Calculated properties

Within transition-state theory on rev-vdW-DF2//r²SCAN+rVV10 (no better than guessing on published processes), the initial uptake of tetrakis(dimethylamido)hafnium after the inhibitor (dimethylamino)trimethylsilane (100 Pa; a full layer wherever it stays) on bare W(110) versus 4H-SiC(0001), with one H on each top Si atom (precursor at 10 Pa) (remark: this method missed its lab check on sticking probabilities; first steps on ideal surfaces, not a film's selectivity; this approach missed its lab check on selectivity; uptake on H-terminated SiC is rough; uptake on W(110) may be too high) is found to have a log10 of the uptake rate on W(110) over that on H-terminated SiC (150 °C) of 0.6, a log10 of the uptake rate on W(110) over that on H-terminated SiC (250 °C) of 0.2 and a log10 of the uptake rate on W(110) over that on H-terminated SiC (350 °C) of 0.0.